Computed values

shorted ZnO thin-film capacitor (wurtzite structure, (0001) orientation) with MoN(0001) electrodes terminated by molybdenum, 8 cation planes thick, NiAs-type MoN strained to fit the film, single domain, at the interface that the polarization points away from / r²SCAN+rVV10 (remark: not checked against measurements; an interface reacted) / interfacial O–Mo contact density (O in the film, Mo in the electrode): 33.3 per nm² / shortest contact distance between film O and electrode Mo atoms: 2.10 Å / average length of interfacial contacts between O atoms of the film and Mo atoms of the electrode: 2.18 Å / interfacial Zn–Mo contact density (Zn in the film, Mo in the electrode): 18.5 per nm² / shortest contact distance between film Zn and electrode Mo atoms: 2.77 Å / average length of interfacial contacts between Zn atoms of the film and Mo atoms of the electrode: 3.02 Å